First-principles data

Crystal; Symmetry; Method; Average atomic basin volume of lanthanum from Bader analysis [Å3]; Average atomic basin volume of copper from Bader analysis [Å3]
LaCu; Pm-3m, no. 221; r2SCAN meta-GGA; 24.1; 24.5